Relaxed structures from a DFT study of Mo on Al's site near the interface of amorphous Al2O3 on monolayer MoS2

They can include metastable forms and reference structures, such as a clean host or a free molecule. Learned potentials proposed many of the starting structures, and made any amorphous part.

A periodic cell (Al59H8Mo17O94S32, charge +1, net moment 2 μB), relaxed in HSE06+D3(BJ):
210
Lattice="12.6898 0 0 0 10.9897 0 0 0 19.6064" pbc="T T T"
S 6.76 1.71 1.548
S 8.343 4.456 1.548
S 0.415 7.212 1.549
S 3.594 7.195 1.548
S 5.178 9.947 1.547
S 0.389 1.723 1.618
S 3.591 1.713 1.553
S 9.931 1.708 1.561
S 1.992 4.459 1.57
S 5.173 4.454 1.551
S 11.521 4.46 1.551
S 6.757 7.2 1.554
S 9.922 7.213 1.551
S 2.009 9.947 1.575
S 8.344 9.948 1.553
S 11.495 9.951 1.577
Mo 2.007 0.803 3.096
Mo 5.174 0.79 3.085
Mo 8.339 0.789 3.089
Mo 11.505 0.787 3.114
Mo 3.59 3.541 3.095
Mo 6.759 3.54 3.091
Mo 0.406 3.561 3.121
Mo 9.932 3.551 3.091
Mo 2.003 6.295 3.091
Mo 5.174 6.281 3.094
Mo 8.343 6.284 3.088
Mo 11.516 6.295 3.08
Mo 0.401 9.034 3.099
Mo 3.602 9.023 3.087
Mo 6.761 9.035 3.091
Mo 9.922 9.037 3.105
S 0.414 1.714 4.644
S 3.598 1.705 4.621
S 6.756 1.706 4.628
S 9.918 1.719 4.624
S 2.008 4.472 4.639
S 5.176 4.451 4.632
S 8.344 4.455 4.631
S 11.505 4.489 4.622
S 0.41 7.2 4.627
S 3.591 7.199 4.631
S 6.759 7.202 4.63
S 9.93 7.2 4.624
S 2.008 9.944 4.605
S 5.173 9.949 4.619
S 11.51 9.946 4.645
S 8.335 9.953 4.639
H 2.262 10.719 6.632
H 8.323 6.905 6.779
H 8.878 1.548 6.999
H 3.258 2.308 7.342
O 11.446 3.326 7.261
O 2.299 2.594 7.439
O 2.285 10.824 7.596
O 4.854 2.159 7.713
O 11.477 6.288 7.74
O 8.541 6.827 7.714
O 10.62 8.972 7.718
O 5.673 10.151 7.664
O 9.371 1.452 7.812
O 12.357 0.539 7.867
O 0.7 8.63 7.852
Al 11.135 1.857 8.039
O 6.781 4.535 7.965
O 3.904 4.91 8.014
O 1.056 5.324 8.084
Al 12.024 4.594 8.228
Al 10.169 7.411 8.239
O 3.511 8.071 8.197
Al 1.311 1.322 8.325
Al 5.314 3.729 8.317
Al 0.331 6.95 8.297
Al 11.991 9.791 8.28
Al 2.305 4.118 8.42
Al 2.262 9.232 8.418
Al 5.526 0.744 8.452
O 5.828 7.052 8.62
Al 7.254 5.996 8.683
Al 4.137 6.519 8.722
Mo 5.484 8.974 9.092
O 0.531 2.762 9.253
O 6.923 1.348 9.354
Al 8.757 1.522 9.529
O 2.239 1.048 9.812
O 10.711 1.902 9.784
O 4.735 10.897 9.836
O 11.561 4.636 9.932
O 10.098 7.123 9.944
O 0.118 7.217 10.016
O 5.347 3.608 10.134
O 2.77 3.776 10.075
O 12.05 9.899 10.061
O 9.341 0.011 10.246
O 2.066 9.499 10.16
O 7.665 6.132 10.389
O 3.665 6.213 10.425
O 6.945 9.246 10.376
Al 1.764 2.503 10.701
O 8.252 2.801 10.687
Al 11.84 3.002 10.75
Al 3.184 10.86 10.685
Al 11.102 0.225 10.85
Al 6.488 2.405 10.802
Al 11.472 6.211 10.793
O 4.636 8.57 10.883
Al 0.499 8.727 10.952
Al 4.022 4.551 11.102
Al 8.267 10.063 11.216
O 12.478 1.226 11.411
Al 8.964 7.12 11.387
Al 3.4 7.548 11.597
O 0.603 3.335 11.836
Al 5.706 9.842 11.764
Al 6.848 5.671 11.857
O 9.251 8.796 11.91
O 7.062 0.098 12.07
O 10.203 6.091 12.121
O 1.737 7.888 12.094
O 2.575 1.782 12.212
Al 8.927 3.224 12.235
O 10.666 3.418 12.15
O 3.993 10.521 12.247
O 5.309 5.036 12.3
O 12.549 5.704 12.298
O 12.067 8.42 12.385
O 5.966 2.35 12.506
O 2.884 4.453 12.598
O 10.595 10.815 12.553
O 7.685 4.353 12.734
O 7.77 6.827 12.804
Al 0.727 1.652 12.894
Al 1.026 4.483 13.135
O 8.806 1.812 13.234
Al 10.984 4.891 13.151
Al 0.472 7.155 13.178
O 4.005 7.166 13.249
O 6.2 8.966 13.219
Al 10.605 9.129 13.163
Al 7.068 1.239 13.588
O 1.377 0.073 13.665
Al 10.321 1.081 13.727
Al 3.166 2.777 13.653
Al 6.052 3.848 13.733
Al 3.142 10.93 13.693
Al 3.438 5.621 13.97
O 12.002 1.575 14.107
Al 8.12 5.719 14.142
O 1.595 5.918 14.141
O 1.456 2.93 14.188
Al 4.888 8.375 14.183
O 9.623 4.729 14.318
O 12.196 4.383 14.377
O 4.294 3.942 14.504
O 9.457 8.624 14.537
O 3.759 1.322 14.583
O 12.114 7.152 14.699
O 6.795 2.595 14.797
O 6.552 5.271 14.808
Al 7.463 9.152 14.781
O 3.631 9.557 14.768
O 6.941 10.908 14.802
O 11.686 9.757 14.854
Al 0.254 10.964 15.02
O 9.784 0.45 15.232
Al 12.571 2.842 15.424
O 6.002 8.276 15.519
Al 0.003 5.653 15.734
O 3.743 6.027 15.696
O 8.459 6.536 15.754
Al 10.079 7.173 15.827
Al 12.537 8.39 15.985
Al 9.863 4.359 16.067
O 1.155 9.618 16.059
Al 10.013 9.828 16.053
O 0.506 1.279 16.233
Al 4.092 1.435 16.328
O 10.78 2.84 16.26
Al 4.273 4.445 16.402
O 10.958 5.7 16.424
Al 2.883 9.565 16.368
O 8.233 9.636 16.442
Al 7.056 0.034 16.644
Al 6.96 2.755 16.568
O 0.621 4.128 16.559
Al 7.031 5.499 16.596
Al 9.828 1.415 16.698
O 3.302 2.951 16.734
O 0.964 6.99 16.663
O 8.278 4.121 16.777
O 10.912 8.39 16.785
O 5.719 1.311 16.872
O 5.837 4.094 17.023
Al 2.681 6.667 16.979
O 3.016 0.196 17.114
O 8.133 1.458 17.127
Al 5.559 8.103 17.2
O 3.624 8.204 17.239
O 10.546 0.016 17.503
Al 1.388 0.774 17.64
Al 1.975 3.759 17.575
O 6.275 6.655 17.672
O 5.957 9.798 17.716
O 2.926 5.179 17.874
H 11.33 10.857 18.059
H 5.424 10.247 18.377
O 1.56 2.333 18.562
O 0.371 10.769 18.597
H 0.669 10.122 19.232
H 1.008 2.327 19.361

A periodic cell (Al59H8Mo17O94S32, net moment 1 μB), relaxed in HSE06+D3(BJ):
210
Lattice="12.6898 0 0 0 10.9897 0 0 0 19.6064" pbc="T T T"
S 3.644 1.742 1.566
S 6.816 1.741 1.565
S 9.983 1.74 1.581
S 0.44 1.752 1.642
S 2.045 4.485 1.583
S 5.228 4.482 1.568
S 8.399 4.486 1.569
S 11.572 4.491 1.57
S 0.467 7.24 1.568
S 3.65 7.217 1.561
S 6.814 7.227 1.573
S 9.975 7.242 1.572
S 2.057 9.976 1.59
S 5.236 9.975 1.556
S 8.4 9.978 1.572
S 11.543 9.978 1.601
Mo 2.063 0.832 3.108
Mo 5.229 0.818 3.092
Mo 8.39 0.82 3.104
Mo 11.551 0.813 3.131
Mo 0.458 3.595 3.134
Mo 3.642 3.57 3.105
Mo 6.813 3.57 3.105
Mo 9.983 3.582 3.108
Mo 2.056 6.321 3.101
Mo 5.229 6.306 3.106
Mo 8.396 6.313 3.104
Mo 11.566 6.325 3.096
Mo 3.659 9.046 3.091
Mo 0.45 9.059 3.114
Mo 6.816 9.063 3.102
Mo 9.97 9.064 3.123
S 0.468 1.742 4.65
S 3.654 1.733 4.625
S 6.807 1.735 4.637
S 9.969 1.749 4.637
S 2.063 4.501 4.646
S 5.228 4.478 4.64
S 8.397 4.484 4.643
S 11.559 4.521 4.631
S 0.466 7.225 4.638
S 3.646 7.227 4.635
S 6.813 7.232 4.641
S 9.982 7.229 4.639
S 2.067 9.97 4.609
S 5.226 9.977 4.618
S 8.386 9.982 4.65
S 11.563 9.972 4.658
H 2.247 10.712 6.622
H 8.295 6.91 6.766
H 8.862 1.507 6.981
H 3.229 2.3 7.322
O 11.423 3.318 7.271
O 2.277 2.588 7.443
O 2.267 10.819 7.59
O 4.835 2.148 7.728
O 11.458 6.286 7.739
O 8.519 6.824 7.702
O 10.593 8.974 7.734
O 5.656 10.138 7.672
O 9.346 1.434 7.804
O 12.339 0.533 7.871
O 0.682 8.626 7.853
Al 11.106 1.841 8.019
O 6.77 4.518 7.98
O 3.888 4.901 8.015
O 1.036 5.318 8.087
Al 11.999 4.595 8.216
Al 10.146 7.406 8.225
O 3.495 8.065 8.201
Al 1.294 1.312 8.319
Al 5.296 3.72 8.311
Al 0.313 6.946 8.285
Al 11.974 9.786 8.271
Al 2.288 4.113 8.412
Al 2.247 9.228 8.405
Al 5.51 0.733 8.451
O 5.811 7.041 8.621
Al 7.241 5.989 8.672
Al 4.119 6.511 8.713
Mo 5.47 8.96 9.092
O 0.518 2.747 9.262
O 6.907 1.334 9.357
Al 8.74 1.512 9.519
O 2.227 1.038 9.811
O 10.693 1.889 9.774
O 4.727 10.884 9.843
O 11.546 4.628 9.925
O 10.079 7.111 9.934
O 0.102 7.209 10.01
O 5.328 3.601 10.134
O 2.752 3.773 10.071
O 12.036 9.892 10.058
O 9.323 0.003 10.244
O 2.053 9.488 10.153
O 7.65 6.125 10.382
O 3.649 6.207 10.421
O 6.932 9.233 10.38
Al 1.753 2.495 10.695
O 8.238 2.793 10.679
Al 11.83 2.99 10.732
Al 3.17 10.846 10.678
Al 11.085 0.218 10.841
Al 6.472 2.4 10.795
Al 11.456 6.203 10.781
O 4.622 8.561 10.887
Al 0.483 8.719 10.942
Al 4.005 4.545 11.096
Al 8.253 10.053 11.214
O 12.458 1.217 11.409
Al 8.949 7.112 11.376
Al 3.384 7.539 11.594
O 0.587 3.325 11.834
Al 6.833 5.662 11.848
Al 5.691 9.834 11.762
O 9.239 8.785 11.904
O 7.049 0.085 12.072
O 10.652 3.41 12.139
O 10.188 6.083 12.113
O 1.72 7.879 12.089
O 2.561 1.782 12.21
Al 8.914 3.216 12.225
O 3.975 10.514 12.245
O 5.293 5.029 12.295
O 12.534 5.696 12.292
O 12.053 8.414 12.381
O 5.954 2.341 12.499
O 10.577 10.808 12.547
O 2.867 4.45 12.593
O 7.671 4.344 12.724
O 7.755 6.818 12.794
Al 0.709 1.647 12.888
Al 1.01 4.476 13.129
Al 10.97 4.881 13.142
O 8.793 1.806 13.227
Al 0.455 7.148 13.173
O 3.988 7.16 13.247
O 6.183 8.958 13.22
Al 10.591 9.123 13.159
Al 7.054 1.232 13.584
O 1.361 0.07 13.656
Al 10.306 1.073 13.722
Al 3.149 2.771 13.653
Al 6.034 3.841 13.728
Al 3.126 10.924 13.692
Al 3.423 5.614 13.967
O 11.986 1.57 14.101
Al 8.106 5.711 14.132
O 1.578 5.91 14.136
O 1.439 2.924 14.185
Al 4.87 8.37 14.185
O 9.608 4.719 14.309
O 12.18 4.374 14.372
O 4.275 3.938 14.499
O 9.438 8.617 14.529
O 3.743 1.317 14.58
O 12.098 7.144 14.694
O 6.781 2.59 14.789
O 6.537 5.266 14.794
Al 7.444 9.149 14.78
O 3.618 9.554 14.767
O 11.665 9.752 14.845
O 6.923 10.903 14.8
Al 0.243 10.949 15.014
O 9.765 0.446 15.226
Al 12.557 2.83 15.422
O 5.982 8.281 15.523
Al 12.676 5.642 15.73
O 3.727 6.025 15.688
O 8.442 6.527 15.743
Al 10.061 7.165 15.82
Al 12.523 8.377 15.984
O 1.144 9.595 16.022
Al 10 9.822 16.047
Al 9.846 4.349 16.06
O 0.491 1.264 16.228
Al 4.07 1.427 16.331
O 10.762 2.831 16.253
Al 4.242 4.444 16.416
O 10.939 5.691 16.413
Al 2.865 9.56 16.369
O 8.219 9.632 16.435
Al 7.036 0.026 16.647
Al 6.94 2.745 16.562
O 0.606 4.117 16.556
Al 7.01 5.487 16.584
Al 9.812 1.406 16.698
O 3.278 2.942 16.73
O 0.945 6.976 16.659
O 8.258 4.112 16.762
O 10.894 8.381 16.775
O 5.702 1.306 16.861
O 5.816 4.084 17.007
Al 2.664 6.663 16.976
O 2.99 0.192 17.102
O 8.115 1.45 17.119
Al 5.538 8.097 17.205
O 3.606 8.196 17.232
O 10.538 0.005 17.488
Al 1.365 0.768 17.649
Al 1.953 3.746 17.587
O 6.248 6.64 17.653
O 5.941 9.786 17.72
O 2.92 5.165 17.852
H 11.31 10.837 18.059
H 5.517 10.184 18.486
O 0.364 10.7 18.545
O 1.53 2.322 18.563
H 0.625 10.233 19.337
H 1.044 2.304 19.411

A periodic cell (Al119H16Mo33O188S64, charge +3), relaxed in HSE06+D3(BJ):
420
Lattice="12.6898 10.9897 0 -12.6898 10.9897 0 0 0 19.6064" pbc="T T T"
S -4.347 4.54 1.543
S -1.174 4.544 1.538
S 1.995 4.543 1.548
S 5.178 4.538 1.541
S 0.409 7.294 1.539
S 3.597 7.278 1.542
S -7.506 10.028 1.549
S 8.343 10.027 1.546
S -9.092 12.782 1.538
S -5.926 12.78 1.547
S 3.59 12.785 1.545
S 6.761 12.783 1.54
S 9.929 12.78 1.547
S -4.343 15.526 1.548
S 5.174 15.529 1.545
S -2.766 18.28 1.546
S 0.416 18.274 1.535
S 3.598 18.266 1.544
S 0.39 1.803 1.592
S -5.931 7.285 1.556
S -2.771 7.297 1.551
S 6.759 7.284 1.553
S -10.672 10.024 1.559
S -4.345 10.031 1.561
S -1.207 10.034 1.582
S 2.009 10.028 1.569
S 5.18 10.028 1.551
S 11.49 10.029 1.557
S -2.761 12.779 1.566
S 0.381 12.795 1.622
S -1.168 15.527 1.552
S 1.99 15.528 1.563
Mo -2.757 3.63 3.082
Mo 0.406 3.642 3.098
Mo 3.589 3.623 3.078
Mo -4.346 6.364 3.087
Mo -1.176 6.373 3.074
Mo 2 6.377 3.077
Mo 5.173 6.362 3.088
Mo -9.087 9.104 3.083
Mo -5.928 9.117 3.097
Mo -2.771 9.116 3.113
Mo 0.395 9.113 3.09
Mo 3.6 9.103 3.083
Mo 6.764 9.116 3.091
Mo 9.923 9.119 3.095
Mo -10.682 11.873 3.075
Mo -7.516 11.865 3.081
Mo -4.353 11.864 3.095
Mo -1.189 11.859 3.121
Mo 2.005 11.875 3.09
Mo 5.176 11.865 3.078
Mo 8.341 11.86 3.079
Mo 11.507 11.856 3.093
Mo -5.932 14.611 3.086
Mo -2.758 14.622 3.094
Mo 0.407 14.633 3.122
Mo 3.589 14.614 3.087
Mo 6.76 14.612 3.085
Mo -4.347 17.356 3.085
Mo -1.17 17.365 3.075
Mo 2.004 17.366 3.083
Mo 5.173 17.352 3.092
Mo 0.4 20.102 3.075
S 0.415 1.795 4.621
S -4.343 4.532 4.626
S 5.17 4.529 4.622
S -1.18 4.563 4.612
S 2.005 4.552 4.617
S -5.929 7.28 4.631
S -2.759 7.273 4.627
S 0.409 7.278 4.619
S 3.586 7.277 4.625
S 6.758 7.282 4.628
S -10.693 10.023 4.579
S -7.518 10.036 4.626
S -4.355 10.036 4.646
S -1.178 10.024 4.648
S 2.001 10.023 4.587
S 5.174 10.035 4.618
S 8.343 10.036 4.633
S 11.517 10.027 4.628
S -9.1 12.779 4.607
S -5.94 12.782 4.628
S -2.776 12.794 4.634
S 0.415 12.785 4.645
S 3.601 12.777 4.606
S 6.761 12.778 4.62
S 9.926 12.785 4.613
S -4.348 15.528 4.628
S 2.012 15.546 4.634
S 5.175 15.52 4.627
S -1.182 15.562 4.625
S -2.754 18.274 4.617
S 0.415 18.279 4.616
S 3.589 18.271 4.628
H 2.282 10.51 6.576
H -10.685 10.749 6.587
H -4.117 17.784 6.723
H -4.501 7.073 6.822
H 8.742 12.55 6.998
H -3.417 12.95 7.101
O -1.342 3.383 7.244
H 3.294 13.302 7.19
H -9.503 13.372 7.303
O 2.342 13.536 7.319
O -1.256 14.48 7.349
O 2.235 2.727 7.358
O 2.405 10.736 7.517
O -10.46 10.992 7.494
O -2.008 8.906 7.677
O 10.58 9.165 7.739
O -7.975 13.123 7.738
O 4.918 13.11 7.687
O -0.962 17.572 7.688
O -3.989 17.786 7.68
O -0.393 0.65 7.821
O -1.26 6.267 7.777
O -4.29 6.961 7.758
O 5.897 10.089 7.831
O -0.248 11.512 7.841
O 9.254 12.48 7.803
O 0.802 8.626 7.919
O -3.086 12.603 7.932
O -5.97 15.575 7.934
O 0.767 19.902 7.871
Al -1.656 1.898 7.984
O 3.955 4.977 7.981
O 6.656 15.622 8.017
O 1.045 5.387 8.06
O 3.816 15.787 8.081
Al -0.647 15.875 8.111
O 1.109 16.306 8.078
Al 1.25 1.42 8.222
Al -2.574 7.393 8.243
Al -0.676 9.79 8.238
Al 1.434 12.218 8.175
Al -1.254 13.016 8.249
Al -2.357 18.538 8.21
Al 2.333 4.227 8.331
Al -0.655 4.558 8.268
Al 0.268 6.973 8.309
Al -7.371 14.656 8.34
Al 5.246 14.711 8.324
Al 0.813 18.133 8.291
O 2.72 18.599 8.321
Al -0.651 20.878 8.257
O 3.724 8.211 8.419
O -8.156 9.957 8.412
Al 2.334 9.274 8.544
Al -10.197 9.43 8.465
Al 5.474 11.74 8.527
Al 2.178 14.966 8.454
O -7.13 7.172 8.586
O 5.915 7.172 8.612
Al -7.527 11.672 8.624
Al -5.315 16.977 8.6
Al -5.634 6.137 8.68
Al 4.209 6.533 8.73
Al 3.916 17.415 8.754
O -5.848 12.099 9.051
O 0.581 13.652 9.071
O 0.436 2.868 9.197
Mo 5.64 8.984 9.189
Al -7.199 8.778 9.347
Al -4.136 12.373 9.371
O 6.856 12.239 9.484
Al 8.733 12.521 9.538
O -2.05 1.915 9.746
O 4.612 10.676 9.737
O 2.357 11.975 9.662
O -10.482 12.183 9.686
O -1.073 15.8 9.854
O -2.518 18.176 9.905
O 2.733 3.904 10.005
O -1.193 4.65 9.956
O -2.676 7.113 9.954
O 0.073 7.213 10.037
O 7.183 9.173 9.971
O -0.652 9.838 10.008
O -1.688 12.892 10.005
O 0.284 18.301 9.995
O -7.359 14.518 10.138
O 5.258 14.501 10.138
O 2.635 14.633 10.125
O -0.623 20.935 10.056
O -5.831 9.385 10.237
O -10.533 9.722 10.23
O -3.315 11.027 10.175
O 2.149 9.456 10.301
O 9.298 11.02 10.281
O -4.967 17.078 10.313
O -5.206 6.236 10.396
O 3.742 6.277 10.419
O -7.89 11.728 10.39
O 3.673 17.123 10.508
Al 1.712 2.625 10.579
Al 1.587 13.262 10.633
O -4.655 13.549 10.62
Al -0.912 3 10.725
O 8.213 13.817 10.659
Al -1.278 6.224 10.797
Al -1.423 11.244 10.835
Al 11.082 11.195 10.829
Al -6.508 12.961 10.82
Al 6.468 13.423 10.82
Al -0.975 14.313 10.773
Al -1.082 17.382 10.77
O -8.05 8.573 10.869
Al 3.112 10.965 10.867
Al -9.567 11.237 10.888
Al 0.618 19.82 10.914
O 4.93 8.525 10.954
Al 0.465 8.727 10.968
Al 4.054 4.537 11.058
Al -4.465 10.108 11.093
Al 3.925 15.425 11.092
Al 8.315 10.011 11.239
Al -3.663 18.056 11.329
O -0.291 1.252 11.39
Al -3.808 7.118 11.392
O 0.247 11.79 11.388
Al 3.386 7.62 11.573
Al 3.44 18.531 11.607
O 0.581 3.333 11.788
Al -7.052 9.921 11.751
O 0.481 14.158 11.809
Al -5.797 16.55 11.771
Al -5.931 5.653 11.881
O 9.241 8.732 11.891
O -3.55 8.823 11.872
O -5.676 11.183 11.971
O -2.064 3.394 12.143
O -2.541 6.103 12.144
O 1.704 7.856 12.111
O 6.982 10.75 12.114
O 2.648 12.576 12.111
O -10.134 12.711 12.064
Al -3.879 14.08 12.081
O -2.171 14.522 12.082
O -2.364 17.191 12.109
O 1.805 18.925 12.116
Al 5.606 9.657 12.243
Al 8.897 14.172 12.229
O -0.058 16.638 12.225
O 5.325 5.03 12.273
O -0.183 5.681 12.305
O -8.74 10.446 12.322
O 5.262 15.888 12.321
O -0.584 19.356 12.307
O -0.674 8.388 12.378
O 3.955 10.337 12.368
O 2.902 4.377 12.534
O 10.589 10.734 12.529
O -2.042 10.813 12.498
O 6.011 13.181 12.512
O -6.861 13.318 12.588
O 2.868 15.278 12.598
O -5 15.265 12.703
O 7.646 15.298 12.706
O -4.889 17.735 12.7
Al 0.711 1.623 12.832
O -4.976 6.789 12.825
Al 0.778 12.454 12.915
Al 1.006 4.436 13.109
Al -1.733 4.866 13.136
Al -2.157 9.11 13.073
O 8.78 12.682 13.138
Al 1.026 15.367 13.077
Al -1.734 15.928 13.134
Al 0.545 18.101 13.112
Al -2.041 20.032 13.138
Al 0.438 7.126 13.17
O 3.968 7.135 13.171
O -6.481 9.009 13.17
O -3.889 12.76 13.206
O 4.064 18.084 13.238
O 6.132 8.651 13.518
O -11.308 11.043 13.627
Al 7.088 12.141 13.645
Al -5.653 12.247 13.593
Al 3.195 13.621 13.617
Al -9.492 13.713 13.579
Al -2.379 12.023 13.705
Al 10.321 11.998 13.691
Al -6.641 14.837 13.703
Al 6.056 14.756 13.745
Al -9.558 10.818 13.769
O 1.428 10.954 13.805
Al 3.421 5.585 13.872
Al 3.154 10.704 13.88
Al 3.476 16.51 13.927
O -0.695 1.529 14.076
O 1.471 2.869 14.098
Al -4.58 5.667 14.135
O 1.606 5.837 14.128
Al -7.764 8.343 14.142
O -0.686 12.503 14.061
O 1.472 13.782 14.111
Al -4.592 16.732 14.124
O 1.634 16.808 14.087
O -0.501 4.33 14.347
O -3.094 4.645 14.297
O -0.494 15.314 14.3
O -3.061 15.833 14.326
O 4.239 3.983 14.505
Al 4.802 7.953 14.53
O 9.504 8.548 14.531
O -3.231 8.602 14.492
O 4.31 14.797 14.492
O 3.787 12.174 14.603
O -8.941 12.27 14.55
O -0.493 18.108 14.627
O -0.556 7.118 14.704
Al -5.207 9.149 14.739
O -9.032 9.477 14.813
O 6.916 10.808 14.829
O -5.739 10.905 14.772
O 6.84 13.515 14.804
O -5.879 13.611 14.793
O 6.554 16.182 14.809
O -6.163 16.289 14.778
O -0.986 20.713 14.813
Al 7.405 9.024 14.93
O 3.599 9.342 14.936
O -0.99 9.72 14.915
Al -12.421 10.93 14.991
Al 0.258 10.907 15.11
O -2.906 11.399 15.206
O 9.761 11.402 15.2
Al -0.134 2.791 15.39
Al -0.124 13.785 15.367
O 3.894 6.278 15.545
O -6.641 8.23 15.469
Al 0.018 5.605 15.704
O -4.214 6.473 15.735
Al 0.043 16.613 15.658
O 3.77 16.924 15.656
Al -2.605 7.124 15.814
O 5.978 8.26 15.796
O -4.306 17.59 15.753
Al -2.637 18.138 15.815
Al -0.122 19.327 15.938
Al -0.157 8.349 16.009
Al -2.654 9.791 16.035
Al 10.05 9.784 16.013
Al -2.807 15.334 16.038
O 1.172 20.573 16.03
Al -2.828 4.31 16.052
O 0.532 1.25 16.197
O -1.906 2.792 16.237
O 1.134 9.589 16.213
O 0.49 12.258 16.249
O -1.914 13.803 16.194
Al 4.292 4.452 16.341
Al -8.575 12.374 16.299
O -1.719 5.646 16.388
Al -9.798 9.5 16.4
O -4.443 9.62 16.406
Al 4.098 12.363 16.359
Al 4.278 15.358 16.394
O -1.71 16.678 16.375
O 0.636 4.077 16.509
Al 2.867 9.515 16.541
O 8.273 9.591 16.471
O 0.639 15.078 16.475
Al -5.654 5.434 16.593
O 0.997 6.944 16.634
Al -5.616 11.009 16.619
Al -5.715 13.746 16.556
Al 6.976 13.684 16.585
Al -5.654 16.502 16.617
O 1.004 17.932 16.613
O 3.351 2.901 16.684
Al 7.072 10.962 16.702
Al -2.854 12.377 16.664
Al 9.839 12.355 16.679
O 3.294 13.876 16.722
O -1.741 19.335 16.746
O -4.404 4.065 16.781
O -1.795 8.331 16.79
O -6.948 12.283 16.844
O -4.396 15.13 16.751
Al 2.73 6.696 16.889
O 5.732 12.236 16.883
Al 2.716 17.594 16.934
O 5.843 15.015 17.022
O -6.844 15.09 16.984
O -9.656 11.142 17.097
O -4.542 12.444 17.099
O 8.15 12.39 17.141
O -9.035 8.132 17.228
Al -7.099 8.06 17.154
O 3.002 11.168 17.179
O 3.622 8.171 17.429
O 10.598 10.963 17.444
Al 2.014 3.7 17.477
Al 5.588 8.076 17.467
O -2.131 10.984 17.473
Al 1.964 14.715 17.535
O 3.015 5.136 17.611
O -6.4 6.609 17.643
Al -11.281 11.739 17.614
O -6.726 9.763 17.665
Al 1.361 11.764 17.674
O 6.3 6.584 17.811
O 2.942 16.111 17.84
O 6.044 9.775 17.915
H 11.371 10.815 18.016
H -1.364 10.856 18.059
H -7.229 10.188 18.363
O 1.598 2.32 18.52
O -12.306 10.75 18.563
O 1.53 13.335 18.561
H 5.634 10.227 18.657
O 0.322 10.828 18.664
H 0.588 10.091 19.209
H 1.04 2.336 19.318
H 0.67 21.143 19.251
H 0.989 13.347 19.37
